Computed values

r2SCAN+rVV10 with HSE06 band edges run on NaP15 (P-1), As on P's site, site 2i at 0.11 0.91 0.35, in the growth that favours it most finished: energy of formation for net charge +2 with the electron chemical potential at the VBM = 0.59 eV, energy of formation for net charge +1 with the electron chemical potential at the VBM = 0.11 eV, energy of formation for net charge 0 with the electron chemical potential at the VBM = 0.04 eV
DFT-r2SCAN run on cubic Y2O3 (Ia-3), Al on Y's site next to Al on Y's site finished: (+/0) level relative to the valence band maximum = 0.55 eV, (0/−) level relative to the valence band maximum = 4.44 eV
r2SCAN+rVV10 run on CaF2N2 (C2/m), (001) face, outermost layer F, subsurface Ca, from the bulk band edges finished: electron affinity (EA) = 2.58 eV
r2SCAN with HSE06 band edges run on monazite-type strontium selenate, Li_i, atomic chemical potentials pinned by the products of host decomposition (remark: further charges may be stable) finished: energy of formation for net charge +1 with the electron chemical potential at the VBM = -2.82 eV
r2SCAN with HSE06 band edges run on barium lanthanum oxide (BaLa2O4) (Fd-3m), Mg_La, optimal growth conditions for forming the defect finished: energy of formation for net charge +1 with the electron chemical potential at the VBM = 1.59 eV, energy of formation for net charge 0 with the electron chemical potential at the VBM = 2.81 eV, energy of formation for net charge -1 with the electron chemical potential at the VBM = 3.82 eV
DD-RSH-CAM run on ordered In0.25Ga1.75O3 (P-1), Si_Ga, Wyckoff site 2i, x = 0.42, y = 0.41, z = 0.79 finished: (+/0) level relative to the valence band maximum = 5.38 eV, (+/0) level's depth below the conduction band minimum = 0.03 eV
DFT-r2SCAN run on Yb-Pd-Ga compound YbPdGa (Pnma), (100) face, outermost layer a half layer of Yb, subsurface Yb and, on the other side, outermost layer a half layer of Yb, subsurface Ga finished: avg. surface energy γs = 1.21 J m-2, mean tensile surface stress averaged over in-plane directions = 0.9 N/m
PBE0 run on baddeleyite (zirconium dioxide), Ti_Zr finished: (+/0) level relative to the valence band maximum = 0.78 eV, (0/−) level relative to the valence band maximum = 4.09 eV, (−/2−) level relative to the valence band maximum = 5.51 eV